Simulation summary

Task: estimate the PBEsol at r²SCAN's lattice result for the vacancy-carbon pair (V_{As}–C_{As}) in AlAs (aluminum arsenide) (charge +2, Cs symmetry) (remark: the structure may be metastable in r2SCAN).
Answer: mean bond length d_C–Al from the defect C to its 3 nearest Al atoms (64-atom host supercell, 1×1×1 k-mesh) 1.996 Å